Simulation summary

We ran SevenNet-0 (machine-learned potential) on AuSn4P2 [C2/m] and found that its E_f is -0.1 eV/atom.

When NiSnBi [R-3m] is calculated with r²SCAN+D3(BJ), the E_f is -0.1 eV/atom.

When MgGaAlS₃Se [Cc, #9] is calculated with PBEsol, the E_f is -1.0 eV/atom.

When NaLiAgF₆ [P3̄1c, #163] is calculated with PBEsol, the E_f is -1.8 eV/atom.

When LuSbO₄ [I4₁/a, #88] is calculated with r2SCAN, the E_f is -2.5 eV/atom.

We ran PBEsol on Ca₂MgHgP₄ [I4̄m2, #119] and found that its E_f is -0.6 eV/atom.

We ran LDA on Hg6S4SeTe [P3m1] (remark: doubtful: it includes the strain energy of another functional's geometry) and found that its E_f is -0.2 eV/atom.

When CoNi₃ [I4/mmm, #139] is calculated with optB88-vdW (remark: doubtful: it includes the strain energy of another functional's geometry), the E_f is 0.0 eV/atom.

When Cu₅Pt₇ [P3m1, #156] is calculated with PBEsol, the E_f is 0.0 eV/atom.

When Y₆MoO₁₂ [R3̄, #148] is calculated with HSE06, the E_f is -3.5 eV/atom.

We ran r2SCAN on Na₂Cd₂GeSn [P6̄m2, #187] and found that its E_f is -0.1 eV/atom.

When Sb₂Ga₂P₃As [P3m1, #156] is calculated with r²SCAN+D3(BJ) (remark: doubtful: it includes the strain energy of another functional's geometry), the E_f is 0.0 eV/atom.

We ran PET-MAD-S 1.6 (machine-learned potential) on KHgH₃ [Pm3̄m, #221] and found that its E_f is 0.0 eV/atom.

When ordered Sn₁.₇₅Si₀.₂₅C [P3m1, #156] is calculated with r2SCAN, the E_f is 0.7 eV/atom.

We ran r²SCAN+SOC on ordered Ta₀.₈Nb₀.₂C [I4/m, #87] (remark: doubtful: it includes the strain energy of another functional's geometry) and found that its E_f is -0.7 eV/atom.

We ran PBEsol on Zn₄Hg₃Se₃Te₄ [R3m, #160] and found that its E_f is -0.3 eV/atom.